Calculations on the molybdenum–tellurium neutral-atom pair in isolation (lowest electronic state found, head-on collision, by centre-of-mass energy) with scalar-relativistic PBE0 (remark: not checked against measurements) yield a closest-approach distance at 1000 eV of 0.707 angstrom and a closest-approach distance at 3000 eV of 0.507 angstrom.
With scalar-relativistic MP2, we obtain for an isolated pair of neutral Cd and Cs atoms (lowest electronic state found, head-on collision, by centre-of-mass energy) (remark: not checked against measurements) a closest-approach distance at 1000 eV of 0.736 angstrom and a closest-approach distance at 3000 eV of 0.530 angstrom.
With scalar-relativistic Hartree-Fock, we obtain for the manganese–nickel neutral-atom pair in isolation (lowest electronic state found, head-on collision, by centre-of-mass energy) (remark: not checked against measurements) a closest-approach distance at 3000 eV of 0.3651 angstrom.
Calculations on the silicon–bismuth neutral-atom pair in isolation (lowest electronic state found, head-on collision, by centre-of-mass energy) with scalar-relativistic PBE0 (remark: not checked against measurements) yield a closest-approach distance at 300 eV of 0.841 angstrom, a closest-approach distance at 1000 eV of 0.596 angstrom and a closest-approach distance at 3000 eV of 0.4136 angstrom.
With scalar-relativistic CCSD(T), we obtain for the arsenic–krypton neutral-atom pair in isolation (lowest electronic state found, head-on collision, by centre-of-mass energy) (remark: not checked against measurements) a closest-approach distance at 1000 eV of 0.613 angstrom.
Calculations on the arsenic–ruthenium neutral-atom pair in isolation (lowest electronic state found, head-on collision, by centre-of-mass energy) with scalar-relativistic r²SCAN (remark: not checked against measurements) yield a closest-approach distance at 1000 eV of 0.626 angstrom and a closest-approach distance at 3000 eV of 0.4529 angstrom.
Calculations on the sulfur–calcium neutral-atom pair in isolation (lowest electronic state found, head-on collision, by centre-of-mass energy) with scalar-relativistic ωB97M-V (remark: not checked against measurements) yield a closest-approach distance at 1 eV of 1.758 angstrom, a closest-approach distance at 3 eV of 1.680 angstrom, a closest-approach distance at 10 eV of 1.504 angstrom, a closest-approach distance at 30 eV of 1.232 angstrom, a closest-approach distance at 100 eV of 0.955 angstrom and a closest-approach distance at 300 eV of 0.701 angstrom.
With scalar-relativistic MP2, we obtain for the ruthenium–lanthanum neutral-atom pair in isolation (lowest electronic state found, head-on collision, by centre-of-mass energy) (remark: not checked against measurements; far from CCSD(T), as second order isn't enough) a closest-approach distance at 10 eV of 1.534 angstrom.
Calculations on the fluorine–tellurium neutral-atom pair in isolation (lowest electronic state found, head-on collision, by centre-of-mass energy) with scalar-relativistic r²SCAN (remark: not checked against measurements) yield a closest-approach distance at 1 eV of 1.492 angstrom, a closest-approach distance at 3 eV of 1.440 angstrom, a closest-approach distance at 10 eV of 1.323 angstrom, a closest-approach distance at 30 eV of 1.163 angstrom, a closest-approach distance at 100 eV of 0.944 angstrom and a closest-approach distance at 300 eV of 0.710 angstrom.
With scalar-relativistic PBE0, we obtain for the carbon–strontium neutral-atom pair in isolation (lowest electronic state found, head-on collision, by centre-of-mass energy) (remark: not checked against measurements) a closest-approach distance at 1 eV of 1.638 angstrom, a closest-approach distance at 3 eV of 1.495 angstrom, a closest-approach distance at 10 eV of 1.276 angstrom, a closest-approach distance at 30 eV of 1.059 angstrom, a closest-approach distance at 100 eV of 0.824 angstrom and a closest-approach distance at 300 eV of 0.601 angstrom.
With scalar-relativistic PBE0, we obtain for the fluorine–rubidium neutral-atom pair in isolation (lowest electronic state found, head-on collision, by centre-of-mass energy) (remark: not checked against measurements) a closest-approach distance at 1 eV of 1.551 angstrom, a closest-approach distance at 3 eV of 1.483 angstrom, a closest-approach distance at 10 eV of 1.323 angstrom, a closest-approach distance at 30 eV of 1.103 angstrom, a closest-approach distance at 100 eV of 0.863 angstrom and a closest-approach distance at 300 eV of 0.658 angstrom.
Calculations on the tin–barium neutral-atom pair in isolation (lowest electronic state found, head-on collision, by centre-of-mass energy) with scalar-relativistic Hartree-Fock (remark: not checked against measurements) yield a closest-approach distance at 1 eV of 2.575 angstrom, a closest-approach distance at 3 eV of 2.375 angstrom, a closest-approach distance at 10 eV of 1.990 angstrom, a closest-approach distance at 30 eV of 1.661 angstrom, a closest-approach distance at 100 eV of 1.306 angstrom and a closest-approach distance at 300 eV of 1.019 angstrom.
With scalar-relativistic CCSD(T), we obtain for the sodium–tantalum neutral-atom pair in isolation (lowest electronic state found, head-on collision, by centre-of-mass energy) (remark: not checked against measurements; lacks spin-orbit coupling, which matters here) a closest-approach distance at 30 eV of 1.279 angstrom and a closest-approach distance at 100 eV of 0.980 angstrom.
With scalar-relativistic ωB97M-V, we obtain for the barium–iridium neutral-atom pair in isolation (lowest electronic state found, head-on collision, by centre-of-mass energy) (remark: not checked against measurements) a closest-approach distance at 300 eV of 1.021 angstrom, a closest-approach distance at 1000 eV of 0.770 angstrom and a closest-approach distance at 3000 eV of 0.568 angstrom.
With scalar-relativistic ωB97M-V, we obtain for an isolated pair of neutral I and Os atoms (lowest electronic state found, head-on collision, by centre-of-mass energy) (remark: not checked against measurements; lacks spin-orbit coupling, which matters here) a closest-approach distance at 1 eV of 2.004 angstrom, a closest-approach distance at 3 eV of 1.920 angstrom, a closest-approach distance at 10 eV of 1.757 angstrom, a closest-approach distance at 30 eV of 1.544 angstrom and a closest-approach distance at 100 eV of 1.272 angstrom.
Calculations on the chlorine–krypton neutral-atom pair in isolation (lowest electronic state found, head-on collision, by centre-of-mass energy) with scalar-relativistic Hartree-Fock (remark: not checked against measurements) yield a closest-approach distance at 1000 eV of 0.531 angstrom and a closest-approach distance at 3000 eV of 0.3549 angstrom.